Calculated properties

Q: What does ωB97M-V//ωB97X-D3(BJ) give for the gas-phase oxidative addition RhCp + H2 → RhH2Cp (remark: this method missed its lab check on transition metals' reaction enthalpies)?
A: The molar reaction enthalpy Δ_rH at T = 298 K is -105.7 kJ mol⁻¹, the Gibbs free energy of reaction at 100 °C and 1 bar is -61.0 kJ mol⁻¹, the Gibbs free energy of reaction at 200 °C and 1 bar is -48.6 kJ mol⁻¹, the Gibbs free energy of reaction at 300 °C and 1 bar is -36.2 kJ mol⁻¹ and the Gibbs free energy of reaction at 400 °C and 1 bar is -23.7 kJ mol⁻¹.

Q: What does transition-state theory on ωB97M-V//r²SCAN+rVV10 give for the reaction N-H* + AlCl3 → N-AlCl2* + HCl on amorphous Si3N4 with 4.3×10¹⁴ cm⁻² NH2 and 4.3×10¹⁴ cm⁻² NH (1.16 nm² slab cell, gas phase at 10 Pa) (remark: r2SCAN+rVV10 missed its lab check on sticking probabilities; its edge-sharing tetrahedra may be unusually reactive; one patch of a glass that a learned potential made; the slab has a lower form)?
A: The activation energy of the reaction from the adsorbed state, from the local Arrhenius slope at 250 °C is 1.12 eV, the log10 of the rate constant from the adsorbed state in s⁻¹ at 250 °C is 1.6 and the log10 of the reaction probability per impingement at T = 250 °C is 0.0.

Q: What does transition-state theory on rev-vdW-DF2//r²SCAN+rVV10 give for the reaction Hf(NMe2)4 → Hf(NMe2)3* + NMe2* (Hf(NMe2)4 = tetrakis(dimethylamido)hafnium) at a full inhibitor layer of aniline (bound by aniline → C6H6N* + ½ H2; 2.0 per nm²) on bare Co(0001) surface (1.47 nm² slab cell, gas phase at 10 Pa) (remark: not checked against measurements; the inhibitors move aside, over an unknown barrier; with estimated vibrations)?
A: The log10 of the rate constant from the adsorbed state in s⁻¹ at 250 °C is -1.8.

Q: What does GGA-PBEsol give for In-doped monoclinic Hf0.5Zr0.5O2 (P21/c) with In on 12.5% of cation sites and charge-compensating vacancies on 3.12% of O sites (unstressed, disorder represented by a single Hf14Zr14In4O62 quasirandom cell) (remark: not checked against measurements)?
A: The energy relative to the polar orthorhombic Pca2_1 phase is -46.2 meV per formula unit.